Simulation summary

- Ca3Ga4Ge6 (C2/m): DFT-HSE06 calculated band gap 0.00 eV
- trigonal YMgIr₂Ga₂ (P-3m1): DFT-r2SCAN absorption of a small sphere in water (400 to 700 nm) 18 μm²/μm³, absorption of a small sphere in water (700 to 1350 nm) 4.8 μm²/μm³
- rhombohedral AcCoH₆ (R-3m): DFT-HSE06 calculated band gap 3.59 eV
- monoclinic Y₂Pt₆Ge (C2/m): DFT-r2SCAN width of hyperbolic range 0.00 eV, mean interband ε2 from 800 to 2500 nm 36
- monoclinic Na₂Mn₂(C₂O₄)(SO₃)₂·2H₂O (C2/c): r²SCAN+U+rVV10 nearest neighbours (H–O) 0.98 Å, nearest neighbours (C–O) 1.25 Å, nearest neighbours (S–O) 1.53 Å, nearest neighbours (Mn–O) 2.14 Å, nearest neighbours (Na–O) 2.31 Å
- orthorhombic Nb₃VMo₈ (Immm): DFT-r2SCAN permittivity at 633 nm (ε1) -0.14, permittivity at 633 nm (ε2) 27
- hexagonal HfZr₂Zn₆ (P6/mmm): DFT-r2SCAN bulk modulus 117 GPa
- MgRhZn4 (F-43m): DFT-r2SCAN mean Bader basin volume (Mg) 5.7 Å³, mean Bader basin volume (Rh) 22.3 Å³, mean Bader basin volume (Zn) 14.3 Å³
- α-cobalt metavanadate (C2/m): r²SCAN+U energy above hull 0.0 meV/atom, density 4.24 g/cm³
- tetragonal YNiSb₂ (P4/nmm): DFT-r2SCAN interband ε2 (0.5 eV) 96, interband ε2 (0.75 eV) 51, interband ε2 (1 eV) 30, interband ε2 (1.25 eV) 23, interband ε2 (1.5 eV) 13, interband ε2 (2 eV) 9.3
- tetragonal ThAgPO (P4/nmm): DFT-r2SCAN electron density of states mass 0.25 m_e, effective density of conduction states at 300 K 3.2e+18 per cm³, distance to the next conduction band 0.75 eV, hole mass 0.26 m_e, hole density of states mass 0.54 m_e, effective density of valence states at 300 K 9.9e+18 per cm³
- V12MnGa3 (Pmmm): DFT-r2SCAN magnetisation 0.18 T, spin polarisation at Fermi level -30 %
- orthorhombic MnGeO (Imm2): DFT-r2SCAN log moment slope with log volume 0.24, hydrostatic bulk modulus 69.7 GPa
- LaSc5In3 (P-62m): DFT-r2SCAN formation energy -0.43 eV per atom
- tetragonal Cs₂GeI₂Br₄ (I4/mmm): r²SCAN+rVV10 shifted to the HSE06 gap refractive index at 589 nm (across c) 2.12, refractive index at 589 nm (along c) 2.24
- monoclinic Tl₂Ca₂USe₆ (C2/m): r²SCAN shifted to the HSE06 gap + spin-orbit coupling refractive index at 589 nm (along a) 2.80, refractive index at 589 nm (perpendicular to the ab plane) 3.09, refractive index at 589 nm (along b) 3.14